Simulation summary

DFT-r2SCAN predicts that scandium bismuth sulfide (ScBiS) [P4/nmm, #129] (remark: doubtful) has a lowest optical phonon frequency at Γ (imaginary shown as negative) of -109.7 cm⁻¹.

HLE17 predicts that Mn3HgS3Te [Pmm2, #25] (on the lattice of Mg3HgS3Te) has a net spin moment of 1.88 Bohr magnetons per atom.

DFT-HSE06 gives the Mg-Hf-In compound Mg2HfIn [P4/mmm, #123] a bulk modulus K of 72 GPa.

r2SCAN+rVV10 predicts that TlHSe [Pm] has an E_form of -0.21 eV per atom.

DFT-r2SCAN predicts that B5N4P [I-4, #82] has a bulk modulus K of 311 GPa.

DFT-r2SCAN predicts that HgBe2ZnS2Se2 [Cmm2, #35] has a volume of 19.7 A^3/atom.

DFT-PBEsol gives silver gold tin antimonide (Ag2Au2SnSb) [P4mm, #99] a density of electronic states g(E) within roughly 0.4 eV on either side of the Fermi level of 0.316 states/eV per atom and a highest zone-center phonon frequency of the computed cell of 148.5 cm⁻¹.

MACE-MPA-0 (machine-learned potential) gives the Ag-Cd-Bi compound AgCdBi [C2/m, #12] (remark: doubtful: it relaxed to a cell whose proportions differ from the given one's by over 8%; without LO-TO splitting) a maximum zone-center phonon frequency (no LO-TO splitting) of 114 cm⁻¹.

DFT-r2SCAN predicts that Al3P2As [P-4m2, #115] (at 4 GPa) has a lowest optical phonon frequency at Γ (imaginary shown as negative) of 81.09 cm⁻¹, an average κL at room temperature of 49.13 W m⁻¹ K⁻¹, a 300 K lattice thermal conductivity (LTC) transverse to the c axis of 57.56 W m⁻¹ K⁻¹, a κph ∥ c at room temperature of 32.28 W m⁻¹ K⁻¹ and a directionally averaged lattice thermal conductivity at room temperature without isotope scattering of 49.13 W m⁻¹ K⁻¹.

DFT-r2SCAN predicts that In2Ga3N3As2 [R3m, #160] has an E_form of -0.08 eV per atom.

DFT-PBEsol predicts that Cd5SSeTe3 [R3m, #160] has a bulk modulus K of 45 GPa.

DFT-HSE06 gives the Nb-Cu-Ag compound Nb2CuAg3 [P-6m2, #187] a density of electronic states g(E) within roughly 0.4 eV on either side of the Fermi level of 0.279 states/eV per atom, a Voigt–Reuss–Hill shear modulus of 68.47 GPa, a modulus of elasticity (Hill average) of 176.6 GPa, a highest zone-center phonon frequency of the computed cell of 232.0 cm⁻¹, an enthalpy of mixing ΔH_mix from the P6/mmm end members NbCu2 and NbAg2 of 27.60 meV atom⁻¹ and a Poisson's ratio (Voigt–Reuss–Hill average) of 0.289.

DFT-r2SCAN predicts that ordered MgS0.5Se0.5 [R-3m, #166] has a volume of 18.9 A^3/atom.

PET-MAD-S 1.6 (machine-learned potential) gives In4PBiSb2 [Amm2, #38] a Voigt–Reuss–Hill shear modulus of 20.08 GPa, a modulus of elasticity (Hill average) of 52.29 GPa, a Poisson's ratio (Voigt–Reuss–Hill average) of 0.302, a longitudinal acoustic velocity (polycrystalline average) of 3.469 km s⁻¹, a vt (polycrystal) of 1.848 km s⁻¹ and an elastic Debye temperature θD of 191.1 K.

DFT-HSE06 gives Na2In2OSe3 [C2, #5] a lowest optical phonon frequency at Γ (imaginary shown as negative) of 61.38 cm⁻¹.

DFT-HSE06 gives tantalum carbide (Ta2C) [Fd-3m, #227] a density of electronic states g(E) within roughly 0.4 eV on either side of the Fermi level of 0.594 states/eV per atom.